| compound | case | theory | remark | E$_B$(Hf 4f7/2) (adsorbate-free surface E$_{vac}$ = 0, calibrated to one experimental line) [eV] |
|---|---|---|---|---|
| hydroxylated monoclinic HfO2(001), with 7.6 bridging OH per nm² | surface Hf atom (bonded to 6 O, and to O of the adsorbate; 1.0 Å below the adsorbate-free surface's top heavy atom) beside reacted acetylacetone (enol) (split into C5H7O2 (on Hf) and H (on O)), coverage 0.95 per nm² | PBEsol ΔSCF on r2SCAN+rVV10 geometries | its lab check passed, but had no case like this; its calibration, in a metal, may not carry over; other products may be lower; less sure for a transition metal in a compound | 21.29 |